compound  space group  system  measured  method  remark  result
trigonal Zr8Al4CN3  P-3m1  -  -  WC  -  density of states within about 0.4 eV of the Fermi level 0.381 states/eV per atom
Hf3C2  P63/mmc  -  -  DFT-LDA  -  calculated band gap 0.00 eV
trigonal Pt2Si3C3Sn2  P3m1  -  -  r²SCAN  -  density of states within about 0.2 eV of the Fermi level 0.261 states/eV per atom
sinoite (Si2N2O)  -  -  -  PBE0@PBE  -  calculated band gap 7.14 eV
Y2SiGeO7  Cm  -3% uniaxial strain along [010]  -  MACE-MPA-0 (machine-learned potential)  -  energy relative to the unstrained cell 3.350 meV/atom; uniaxial stress, positive in tension -2.535 GPa
trigonal W2N  P-31m  +1% biaxial strain in the (0001) plane  -  PET-OMat-S (machine-learned potential)  -  volume 12.5 Å³/atom
PtS  P42/mmc  -  optical gap 0.8 eV (300 K, direct)  HSE06@PBE  -  calculated smallest direct gap 1.669 eV
orthorhombic Ta7TiC8  Pmmm  +1.6% biaxial strain in the (001) plane  -  PET-OMat-S (machine-learned potential)  -  energy relative to the unstrained cell 10.13 meV/atom; mean in-plane stress, positive in tension 8.939 GPa
MgCdZn2S4  Pm  -  -  GGA-PBEsol  -  volume 21.4 Å³/atom
orthorhombic IrPtO4  Pmmm  -0.5% biaxial strain in the (001) plane  -  MACE-MPA-0 (machine-learned potential)  -  energy relative to the unstrained cell 0.899 meV/atom; mean in-plane stress, positive in tension -2.602 GPa
HfRe2  P63/mmc  -0.75% biaxial strain in the (0001) plane  -  SevenNet-l3i5 (machine-learned potential)  without LO-TO splitting  highest zone-center phonon frequency 279 cm-1
tetragonal BaSrNb2O6  P4/mmm  at 20 GPa  -  r²SCAN  -  calculated band gap 0.00 eV